Calculated properties

Cr at the [1-100](11-24) STGB in hcp Ru (tilt axis [1-100], boundary plane (11-24)), A = 0.65 nm² per solute; PBEsol (remark: only its sign in r2SCAN was checked against measurements); change in Griffith work of interfacial separation per solute atom (Rice-Wang, negative if embrittling), solute at the energetically preferred site on either fracture surface 0.26 eV
a-Ga-Zn-O (cation ratio Ga:Zn = 2:1), Ga atom (neighbours O at 1.82, 1.86 and 1.91 Å; H at 1.61 Å; nearest metal Ga at 3.06 Å; 1.61 Å from the defect) at an O vacancy with one H 3.6 Å away (charge -1; as H on metal; the missing O was bonded to 2 Ga and 1 Zn; the metals nearest to the vacant site are Ga at 1.5 Å, Ga at 1.6 Å, Zn at 2.1 Å, Ga at 3.2 Å and Ga at 3.2 Å); r2SCAN ΔSCF (remark: not checked against measurements; a learned potential made the glass; metals trap two of the electrons; includes a lasting rearrangement of the glass; without the cell's charged background, about 0.2 eV higher per unit of positive charge); ΔE$_B$(Ga 2p) with respect to the pristine-film Ga average 0.18 eV
GaSb (space group F-43m), under [110] uniaxial tensile stress; r²SCAN; true tensile stress at 1% strain 0.86 GPa; true tensile stress at 2.5% strain 2.06 GPa; true tensile stress at 5% strain 3.86 GPa; true tensile stress at 7.5% strain 5.35 GPa; true tensile stress at 10% strain 6.62 GPa; true tensile stress at 12.5% strain 7.63 GPa
single Mn adatom supported on a MoTe$_2$ monolayer sheet; r2SCAN+rVV10 (remark: this method missed its lab check on metal adatoms); E$_b$ of the adatom relative to the free atom (negative = bound) -0.873 eV
gaseous HfF4(CO), name: carbonyltetrafluorohafnium; CCSD(T)//ωB97X-D3(BJ) (remark: not checked against measurements); ionisation energy (vertical) 14.49 eV; adiabatic electron affinity 1.05 eV; E(neutral) − E(anion) at the anion's equilibrium geometry 2.33 eV
gas-phase reaction Ru(CO)4(PMe3) → Ru(CO)4 + PMe3; a collision-limit estimate on r2SCAN-D4//PBE0-D3(BJ) (remark: not checked against measurements); log₁₀ of the upper-bound high-pressure-limit rate coefficient in s⁻¹ at 200 °C -1.8; log₁₀ of the upper-bound high-pressure-limit rate coefficient in s⁻¹ at 300 °C 1.9; log₁₀ of the upper-bound high-pressure-limit rate coefficient in s⁻¹ at 400 °C 4.5
low quartz (SiO$_2$), H$_{i}$–Hf$_{Si}$ center, ground-state structure at each charge state q; DD-r2SCAN (remark: not checked against measurements); transition level (+1/−1) above E$_v$ 6.61 eV; ∂(ε(+1/-1) − E$_{VBM}$)/∂P 40 meV/GPa; ∂(E$_{CBM}$ − ε(+1/-1))/∂P 89 meV/GPa
layer of atomic F on the N-terminated ε-TaN(10-11) surface, F coverage of 4.8 atoms/nm²; RPBE on rescaled rev-vdW-DF2 geometries (remark: the same calculation in rev-vdW-DF2 missed its lab check on pure metals); ⟨E$_{ads}$⟩ per F, reference HF(g) − ½ H$_2$(g), negative if exothermic -2.01 eV
gas-phase ligand-exchange reaction MoO$_2$F$_2$ + TiCl$_4$ → MoO$_2$ClF + TiCl$_3$F; r2SCAN-D4//ωB97X-D3(BJ) (remark: not checked against measurements; DFT didn't confirm the whole path; a lower saddle may exist); relative enthalpy ΔH of the singlet TS in step 2 of 2 at 298 K (separated reactants as zero) -17.0 kJ/mol
pristine (111) facet of Au, ordered monolayer of the sulfonic acid C6H6O3S (R-SO3H → RSO3* + ½ H2, R = phenyl); r2SCAN+rVV10 on rev-vdW-DF2 geometries (remark: this kind of calculation missed its lab check; without the herringbone reconstruction); grafting density giving the lowest per-molecule energy (of 3.43, 3.92 and 4.58) 4.58 molecules/nm²
ZrSi2 (space group Cmcm), O migration by the interstitial mechanism, at the highest saddle for diffusion within the (010) plane, O next to 2 Si and 1 Zr; r²SCAN; q$_{Bader}$(O) -1.60 e; QTAIM atomic basin volume of O 11.1 Å3
oxidation of the Si–Ge bond in the SiGe cluster model Si(GeH$_3$)(OH)$_2$-GeH$_3$ by HO$_2$⁻ in water, 1 additional explicit water molecule(s), etchant 1 mol/L, stepwise oxidation; LC-ωPBE-D3(BJ)/SMD//B3LYP-D4 (remark: this method missed its lab check; with so few waters the separated reactants lie too high, so the etchant seems too reactive); free energy of the pre-reaction complex with respect to the isolated reactants at 25 °C -8.1 kJ/mol; G$_{rel}$ of the 1st TS (forming Si–O bond, 25 °C, zero at separated reactants) 26.6 kJ/mol; ΔG(INT) vs. separated reactants (adduct, 25 °C) -1.4 kJ/mol; Gibbs free energy of TS2 (Ge–O bond formation, Si–Ge and O–O bond cleavage, H transfer) relative to the separated reactants at 25 °C 27.2 kJ/mol; G(product complex) − G(separated reactants) at 25 °C -478.4 kJ/mol